Computed values

Within DFT (r2SCAN), Y_Al-H_i in α-alumina (R-3c, no. 167) (charge -1, C3 symmetry, local vibrational mode: the highest of 2, an asymmetric Al-H-Y stretch) (remark: rough, as the stretch pulls hard on its neighbours) is found to have a harmonic frequency shift on replacing the defect's hydrogen with deuterium of -711.8 cm-1 and a H/D wavenumber ratio in the harmonic approximation on deuteration of the defect of 1.405.
Au_Si-F_i in Si (silicon) (charge +2, Cs but nearly C3v symmetry, local vibrational mode: the only one, mainly a stretch of Si-F) was studied in DFT (r2SCAN), where its harmonic frequency shift on substituting ³⁰Si for ²⁸Si at a neighboring site 1.63 Å from the defect F atom equals -10.3 cm-1.
C_O-H_i in ordered Hf0.5Zr0.5O2 (Pc, no. 7) (polar orthorhombic phase, Hf and Zr in alternate (001) planes, charge +1, at a 3-fold site of O, C1 symmetry, local vibrational mode: the 3rd highest of 4, a bend or wag of H across its bond to C) was studied in DFT (r2SCAN) (remark: the structure may be metastable in r2SCAN), where its harmonic vibrational frequency shift on substituting ¹³C for the defect's ¹²C equals -12.3 cm-1.
O_As-Si_Al in AlAs (aluminum arsenide) (charge +1, C3v symmetry, local vibrational mode: the 4th highest of 5, in a phonon gap) was studied in DFT (r2SCAN) (remark: its lab check passed, but had no case like this), where its isotopic shift Δν in the harmonic approximation (³⁰Si relative to ²⁸Si at the Si atom of the defect) equals -4.9 cm-1.
B_Si in 4H-silicon carbide (4H polytype, charge -1, C3v symmetry, local vibrational mode: the 2nd highest of 3, 2-fold degenerate, in a phonon gap) was studied in DFT (r2SCAN) (remark: its lab check passed, but had no case like this), where its isotopic shift Δν in the harmonic approximation (¹⁰B relative to ¹¹B at the B atom of the defect) equals 5.9 cm-1.
Within DFT (r2SCAN), Ga_Ge-H_i in rutile germanium dioxide (charge 0, C1 symmetry, local vibrational mode: the highest of 3, mainly a stretch of O-H) is found to have a harmonic frequency shift on replacing the defect's hydrogen with deuterium of -920.8 cm-1, a H/D wavenumber ratio in the harmonic approximation on deuteration of the defect of 1.374 and a harmonic wavenumber shift Δν for ¹⁸O-for-¹⁶O substitution at one oxygen atom 0.98 Å from the defect's hydrogen of -10.9 cm-1.
Fe on Ga's site next to interstitial H in β-Ga2O3 (C2/m) (charge +1, at a 6-fold site of Ga, Cs symmetry, local vibrational mode: the 2nd highest of 3, a bend or wag of H across its bond to O) was studied in DFT (r2SCAN), where its harmonic frequency shift on replacing the defect's hydrogen with deuterium equals -384.5 cm-1, its H/D wavenumber ratio in the harmonic approximation on deuteration of the defect equals 1.383 and its harmonic wavenumber shift Δν for ¹⁸O-for-¹⁶O substitution at one oxygen atom 1.06 Å from the defect's hydrogen equals -1.9 cm-1.
Ge_Si-H_i in beta-silicon nitride (charge +1, C1 symmetry, local vibrational mode: the 2nd highest of 4, a bend or wag of H across its bond to N) was studied in DFT (r2SCAN), where its harmonic ¹⁴N → ¹⁵N isotope shift for an N atom 1.07 Å from the defect H atom equals -2.0 cm-1.